- Li2O (P42/mnm): r2SCAN ratio of bulk to shear moduli (K/G) 2.34, longitudinal sound velocity 7.95 km/s, transverse elastic wave velocity v$_t$ 4.15 km/s, average sound velocity 4.64 km/s, Θ$_D$ 657 K, minimal lattice thermal conductivity (k$_{min}$) 2.0 W/m·K